AuSbS2 [Pnma, #62] was studied in DFT-LDA (remark: doubtful), where its electron effective mass m* equals 0.39 m_0.

Within DFT-LDA, W2SnS3Se3 [Cm] (remark: doubtful) is found to have an electron effective mass m* of 0.46 m_0.

In2Al4AsPSb4 [Cm, #8] was studied in MS0 (remark: doubtful: the gap is so narrow that the bands may be inverted), where its electron effective mass m* equals 0.11 m_0.

Within DFT (PBEsol), Au2TiF6 [P-31m, #162] is found to have an electron effective mass m* of 0.77 m_0.